First-principles data

transition-state theory on HSE06-D3(BJ)//r²SCAN+rVV10 predicts that the reaction C3H9OSi* + H* → C3H10OSi at a full inhibitor layer of (dimethylamino)trimethylsilane (bound by SiMe3(NMe2) + H* → SiC3H9* + C2H7N; 3.1 per nm²) on hydroxylated monoclinic HfO₂(1̄11) slab with a terminal OH density of 2.3 nm⁻² and a bridging OH density of 2.3 nm⁻² (1.31 nm² supercell) (remark: r2SCAN+rVV10 missed its lab check on layers' densities and losses) has an Ea for desorption of the gaseous product (Arrhenius, 250 °C) of 1.27 eV and a log10 k in s⁻¹ for the product desorption step at 250 °C of 6.1. transition-state theory on r²SCAN+rVV10 predicts that the reaction [C8H20NSi]* + Hf(NMe2)4 → NMe2* + [C8H20NSi]Hf(NMe2)3* (Hf(NMe2)4 = tetrakis(dimethylamido)hafnium) at a full inhibitor layer of (tert-butyl)(dimethylamino)dimethylsilane (bound by SiMe2(tBu)(NMe2) → SiC8H20N* + ½ H2; 2.0 per nm²) on clean (110) surface of tungsten (10 Pa gas pressure, 1.48 nm² cell) (remark: not checked against measurements; from a constrained structure, not a true saddle; the final products' energy is unknown; with estimated vibrations) has a log10 of the net rate per site in s⁻¹ at 150 °C, ignoring competing reactions of -44.1, a log10 of the net rate per site in s⁻¹ at 250 °C, ignoring competing reactions of -37.0 and a log10 of the net rate per site in s⁻¹ at 350 °C, ignoring competing reactions of -32.1. transition-state theory on optB88-vdW//r²SCAN+rVV10 predicts that the reaction Hf(MeCp)2Me2 → C14H19Hf* + H* (by C-H scission; Hf(MeCp)2Me2 = dimethylbis(methylcyclopentadienyl)hafnium) at a full inhibitor layer of aniline (bound by aniline → C6H6N* + ½ H2; 1.9 per nm²), less one molecule per cell, on clean (0001) surface of ruthenium (10 Pa gas pressure, 1.57 nm² cell) (remark: not checked against measurements; with estimated vibrations) has a decadic logarithm of the rate coefficient in s⁻¹ for reaction out of the adsorbed state at 250 °C of 8.6, a common logarithm of the rate coefficient for the reverse process (per second) at 250 °C of 11.2 and a log10 of the reaction probability per surface collision at 250 °C of 0.0. r²SCAN+rVV10 predicts that the reaction CoCp(CO)2 → Co(C5H5)(CO)* + CO (CoCp(CO)2 = dicarbonyl(cyclopentadienyl)cobalt) on TiN(111) surface with a full O monolayer at bulk-continuation N sites, one in three O present as O-H (0.93 nm² supercell) (remark: not checked against measurements; a structure isn't fully relaxed) has an adsorbed-product state energy with respect to the isolated reactants of 0.83 eV and a ΔE_des (gaseous product) of 0.29 eV. ωB97M-V//r²SCAN+rVV10 gives the reaction C5H10F3OSi* + H* → C5H11F3OSi at a full inhibitor layer of (dimethylamino)dimethyl(3,3,3-trifluoropropyl)silane (bound by SiMe2(C2H4CF3)(NMe2) + H* → SiC5H10F3* + C2H7N; 2.1 per nm²) on a-SiO₂ with a surface OH coverage of 4.1 per nm² (1.45 nm² supercell) (remark: r2SCAN+rVV10 missed its lab check on layers' densities and losses; one patch of a glass that a learned potential made; the reference surface relaxed to a lower form; the slab has a lower form) an E_rxn, adsorbed final state of 2.10 eV, a reaction energy after desorption of the gaseous product of 3.04 eV and a ΔE_des (gaseous product) of 0.94 eV. transition-state theory on rev-vdW-DF2//r²SCAN+rVV10 gives the reaction [C4H9S]* + AlHMe2 → Me* + [C4H9S]AlHMe (AlHMe2 = hydridodimethylaluminium) at a full inhibitor layer of butanethiol (bound by BuSH → C4H9S* + ½ H2; 6.1 per nm²) on bare Cu(111) (1.48 nm² cell, gas at 10 Pa) (remark: not checked against measurements; from a constrained structure, not a true saddle; the top may be a constrained point on the way into the layer; with estimated vibrations) a kB T² d ln k/dT for the reaction from the adsorbed state at 250 °C of 2.04 eV, a decadic logarithm of the rate coefficient in s⁻¹ for reaction out of the adsorbed state at 250 °C of -6.9 and a log10 of the reaction probability per surface collision at 250 °C of -20.9. transition-state theory on optB88-vdW//r²SCAN+rVV10 gives the reaction Ru(Et-chd)* + H2 → Ru(H2)* + Et-chd (with the co-reactant's H-H bond parted) on amorphous Ta2O5 with 4.7 OH per nm², carrying the product of Ru(PhEt)(Et-chd) → RuC8H12* + C8H10* (and then C8H10 leaves to the gas) (10 Pa gas pressure, 1.27 nm² cell) (remark: not checked against measurements; a barrierless path may exist; a higher saddle may lie on the way; a lower path may exist; includes a rearrangement of the surface; one patch of a glass that a learned potential made; the precursor's own reaction is doubtful; the slab has a lower form) a log10 of the net rate per site in s⁻¹ at 150 °C, ignoring competing reactions of -11.8, a log10 of the net rate per site in s⁻¹ at 250 °C, ignoring competing reactions of -9.0, a log10 of the net rate per site in s⁻¹ at 350 °C, ignoring competing reactions of -7.2 and a log10 of the net rate per site in s⁻¹ at 450 °C, ignoring competing reactions of -5.8.